- Ge1 N4 Sn2 in P2_1/m: GGA-PBEsol electron effective mass m* 0.13 m_e
- GaAlO3 in R3c, -2% biaxial strain in the (0001) plane: GGA-PBE electron effective mass m* 0.34 m_e
- Al5InGa2Sb2As6 in Pm, -2% uniaxial strain along [010]: GGA-PBE electron effective mass m* 0.07 m_e
- Al2 Ga1 In1 Se6, two-dimensional (2D) nanosheet, +3.6% biaxial strain in its plane: optB88-vdW electron effective mass m* 0.21 m_e
- inverse spinel magnesium gallate in Imma, -1.6% uniaxial strain along [010]: GGA-PBE electron effective mass m* 0.25 m_e
- Ag2 Br4 Pd1 in P4/mmm, on the lattice of K2PdBr4: GGA-PBE electron effective mass m* 0.33 m_e
- Ag1 I2 In1, two-dimensional (2D) nanosheet, +1.6% uniaxial strain along a shortest lattice vector, other dimensions held: GGA-PBE (remark: doubtful: the k-points may have missed a band edge, or a crossing of bands) electron effective mass m* 0.60 m_e
- Y2MgZrO6 in P21/c: GGA-PBE (remark: doubtful) electron effective mass m* 1.26 m_e